Simulation summary

With rev-vdW-DF2, we obtain for a 0°-aligned WSe2/WSe2 bilayer with both layers on AbA sites (biaxial strain of +1%, stacking sequence read from the bottom up, capital letters denote anions) (remark: not checked against measurements; sensitive to the choice of valence shells) an energy relative to AbA BcB stacking of 76.03 meV per unit cell and an interlayer spacing between the facing atomic planes of 3.795 Å.